Calculated properties

With HISS, we obtain for O vacancy in the vicinity of the a-In3GaZn2O8/a-HfO2 interface (site in the amorphous HfO2 film, 2.0 Å off interface 1, bonds to 2 hafnium and 1 zinc) (remark: one site in one model; a metastable level in HSE06; the carrier is trapped on other atoms nearby; not converged with the cell's size; the same calculation in HSE06 missed its lab check) a transition level above valence band of amorphous In3GaZn2O8 (+1/0) of 2.82 eV.